YGa5Al (space group P4/mmm) by r2SCAN -> average Bader volume of Y 15.3 Å³, average Bader volume of Ga 21.3 Å³, average Bader volume of Al 12.5 Å³
La2CoNi (space group Amm2, no. 38) by r2SCAN -> average Bader volume of La 26.2 Å³, average Bader volume of Co 22.1 Å³, average Bader volume of Ni 21.9 Å³
Pt9CuIn2 (space group P4/mmm, no. 123) by r2SCAN -> average Bader volume of Pt 16.9 Å³, average Bader volume of Cu 10.1 Å³, average Bader volume of In 12.6 Å³
(NH3)2·H2O (space group P21/c) by r2SCAN+rVV10 -> average Bader volume of N 18.8 Å³, average Bader volume of H 3.2 Å³, average Bader volume of O 18.4 Å³
ZrMn6GaGe5 (space group P-6m2, no. 187) by r2SCAN -> average Bader volume of Zr 14.3 Å³, average Bader volume of Mn 11.6 Å³, average Bader volume of Ga 15.7 Å³, average Bader volume of Ge 17.0 Å³
La2NiScSe5 (space group Cmc21) by r2SCAN -> average Bader volume of La 21.3 Å³, average Bader volume of Ni 13.7 Å³, average Bader volume of Sc 11.0 Å³, average Bader volume of Se 29.2 Å³
hexagonal Na3Bi (space group P63/mmc) by r2SCAN+rVV10 -> average Bader volume of Na 12.4 Å³, average Bader volume of Bi 83.9 Å³
ScTi5 (space group P-62m, no. 189) by r2SCAN -> average Bader volume of Sc 12.8 Å³, average Bader volume of Ti 19.3 Å³
C13H14Cl2N2Pb (space group P2_1/m, no. 11) by r2SCAN+rVV10 -> average Bader volume of N 15.5 Å³, average Bader volume of H 6.5 Å³, average Bader volume of Pb 24.5 Å³, average Bader volume of C 9.8 Å³, average Bader volume of Cl 35.1 Å³
ScRuCuZn (space group Pmmm, no. 47) by r2SCAN -> average Bader volume of Sc 9.7 Å³, average Bader volume of Ru 19.5 Å³, average Bader volume of Cu 14.9 Å³, average Bader volume of Zn 13.7 Å³
CsKFeCl4 (space group P2_1, no. 4) by r2SCAN+U+rVV10 -> average Bader volume of Cs 38.2 Å³, average Bader volume of K 21.1 Å³, average Bader volume of Fe 12.9 Å³, average Bader volume of Cl 34.0 Å³
La4FeSb2S10 (space group Pbcm, no. 57) by r2SCAN -> average Bader volume of La 20.5 Å³, average Bader volume of Fe 11.8 Å³, average Bader volume of Sb 19.7 Å³, average Bader volume of S 25.4 Å³
Fe3CoNi2 (space group Cmmm) by r2SCAN -> average Bader volume of Fe 10.8 Å³, average Bader volume of Co 11.6 Å³, average Bader volume of Ni 12.1 Å³
Cu3Cr9Se16 (space group R3m, no. 160) by r2SCAN -> average Bader volume of Cu 15.0 Å³, average Bader volume of Cr 11.0 Å³, average Bader volume of Se 26.4 Å³
TaCrIr2 (space group I4/mmm) by r2SCAN -> average Bader volume of Ta 12.2 Å³, average Bader volume of Cr 9.9 Å³, average Bader volume of Ir 18.8 Å³
(CH6N3)(BF4) (space group R3m, no. 160) by r2SCAN+rVV10 -> average Bader volume of C 4.2 Å³, average Bader volume of H 2.7 Å³, average Bader volume of B 1.0 Å³, average Bader volume of N 16.0 Å³, average Bader volume of F 14.8 Å³